Calculated properties

Ti on B's site in h-BN [P63/mmc] was studied in r²SCAN+rVV10, where its nearest-neighbor Ti-N distance (charge state +1) equals 1.82 Å, its off-centre displacement of the Ti atom at charge +1 equals 0.99 Å, its nearest-neighbor Ti-N distance (charge state 0) equals 1.90 Å, its off-centre displacement of the Ti atom at charge 0 equals 1.19 Å, its nearest-neighbor Ti-N distance (charge state -1) equals 1.93 Å and its off-centre displacement of the Ti atom at charge -1 equals 1.30 Å.